First-principles data

formula  space group  system  method  remark  result  measured
Cd3HgTe4  P3m1  neutral cadmium monovacancy (V(Cd)) (site 2 of 3), relative to the pure elements, supercell of 32 atoms  DFT (PBEsol)  -  E_form 2.3 eV  -
Zr2Ti2C3  C2/m  (001) facet, 10.5-Å-thick slab  r²SCAN+rVV10  -  electronic DOS in a window of about ±0.2 eV centered on the Fermi energy 0.657 states/eV per atom  -
WAgCu  -  (100) film, about 11 Å thick  HSE06 hybrid DFT  -  electronic DOS in a window of about ±0.2 eV centered on the Fermi energy 0.449 states/eV per atom  -
ScZr2In3  Cmmm  (100) surface, 6.6 Å film  DFT (PBEsol)  -  electronic DOS in a window of about ±0.2 eV centered on the Fermi energy 1.199 states/eV per atom  -
BaLaAu4  I-4m2  (100) facet, 8.4-Å-thick slab  DFT (PBEsol)  -  surface energy γ 0.8 J/m²  -
V9Ir  C2/m  (010) facet, 8.4-Å-thick slab  r2SCAN meta-GGA  -  electronic DOS in a window of about ±0.2 eV centered on the Fermi energy 1.160 states/eV per atom  -
AgBS2  C2/c  (001) facet, 6.9-Å-thick slab  HSE06 hybrid DFT  -  electron affinity χ 3.3 eV  -
NaPSe3  C2/m  (110) facet, 12.0-Å-thick slab  WC  -  VBM depth below vacuum 5.5 eV  -
Pd6CuAs  I4/mmm  (100) facet, 4.0-Å-thick slab  PBEsol+DMFT  -  computed Eg 0.0 eV  -
Tl2CdTiO4  I-4  -  mBJ  -  optical transition energy (median) 6.757 eV  -
Sc4CBiPb  Cmcm  -  r²SCAN+rVV10+SOC  doubtful: it includes the strain energy of another functional's geometry  mixing energy relative to Sc4CPb2 and Sc4CBi2 in the I4/mmm structure -6.101 meV atom⁻¹  -
CsNaCd2Sb2  P-3m1  -  MN15-L  -  electronic DOS in a window of about ±0.4 eV centered on the Fermi energy 0.133 states/eV per atom  -
V2NbTa2C5  R-3m  neutral niobium on the vanadium site (Nb(V)), relative to the pure elements, supercell of 40 atoms  HSE06 hybrid DFT  doubtful: it includes the strain energy of another functional's geometry  E_form -0.4 eV  -
Ti6GaSi  P-6m2  -  HSE06 hybrid DFT  -  electronic DOS in a window of about ±0.4 eV centered on the Fermi energy 0.514 states/eV per atom  -
Ni5Ge  Cmmm  (100) facet, 7.1-Å-thick slab  DFT (PBEsol)  -  electronic DOS in a window of about ±0.2 eV centered on the Fermi energy 1.279 states/eV per atom; spin polarization around the Fermi energy -35.05 %; largest on-site spin moment 0.298 Bohr magnetons  -
SrMg2Rh  Cmcm  -  PBEsol+DMFT  -  largest screened d-shell local moment in the paramagnetic phase 0.028 Bohr magnetons; highest instantaneous on-site magnetic moment of the d electrons 0.854 Bohr magnetons; mass enhancement factor 1.020  -
Ta3WMo8  Immm  (001) facet, 4.8-Å-thick slab  DFT (PBEsol)  -  vacuum work function 4.1 eV  -
Cu3NiAl6  Amm2  -  r²SCAN+rVV10  doubtful: it includes the strain energy of another functional's geometry  mixing energy relative to Ni2Al3 and Cu2Al3 in the I4/mmm structure 16.62 meV atom⁻¹  -
AgAuIn2Sn2  P-4m2  -  r2SCAN meta-GGA  -  mass per unit volume 8.662 g/cc; nearest-neighbor distance averaged over all atoms 2.883 angstrom; mean separation ⟨d⟩ between silver and its 8 closest neighbors 2.890 angstrom; mean separation ⟨d⟩ between gold and its 8 closest neighbors 2.882 angstrom  -
CaYO4  Cm  substitutional phosphorus on the oxygen site (P(O)) (site 2 of 4), P doping level: 25%  HSE12s  -  electronic DOS in a window of about ±0.4 eV centered on the Fermi energy 0.115 states/eV per atom  -
ScPtAgZn  -  (110) film, about 9 Å thick, with Au for the outermost Ag  DFT-LDA  -  computed Eg 0.0 eV  -
MgCu6Al  P-6m2  substitutional mercury on the aluminum site (Hg(Al)), 1-in-6 replacement  HSE06 hybrid DFT  -  substitution energy 0.9 eV  -
Pd2Al  Pnma  (001) facet, 15.6-Å-thick slab  HSE06 hybrid DFT  -  computed Eg 0.0 eV  -
K2Rb3AuO2Te  Pmm2  -  PBEsol+D3(BJ)  -  formation energy per atom -1.1 eV/atom  -
CaPdBi  Pnma  (100) facet, 7.4-Å-thick slab  PBEsol+DMFT  -  largest screened d-shell local moment in the paramagnetic phase 0.019 Bohr magnetons; highest instantaneous on-site magnetic moment of the d electrons 0.572 Bohr magnetons; mass enhancement factor 1.003  -
Y2CuO4  Cmce  substitutional zirconium on the yttrium site (Zr(Y)), 1-in-8 replacement  DFT (PBEsol)  -  substitution energy -1.0 eV  -
LaTiAlGe2  I-4m2  (100) facet, 8.1-Å-thick slab  DFT-LDA  -  vacuum work function 4.0 eV  -
chalcopyrite CuGaTe2  I-42d  substitutional germanium on the copper site (Ge(Cu)), 1-in-16 replacement  HSE06 hybrid DFT  -  computed width of the largest electronic gap close to EF 1.217 eV; computed highest occupied to lowest unoccupied eigenvalue gap 0.000 eV  undoped CuGaTe2 (chalcopyrite, I-42d): band gap = 1.23 eV
6R-TaSe2  R3m  substitutional gold on the tantalum site (Au(Ta)) (site 1 of 2), 1-in-8 replacement  optB88-vdW  doubtful: it includes the strain energy of another functional's geometry  substitution energy 3.2 eV  -
Hf3N  R-3c  -  HSE06 hybrid DFT  -  electronic DOS in a window of about ±0.2 eV centered on the Fermi energy 0.490 states/eV per atom  -
Co2PtTe6  P-31m  (10-10) facet, 11.6-Å-thick slab  DFT (PBEsol)  -  surface energy γ 0.9 J/m²  -
BaSrSeTe  R3m  (11-20) facet, 11.6-Å-thick slab  r2SCAN meta-GGA  -  surface energy γ 0.6 J/m²  -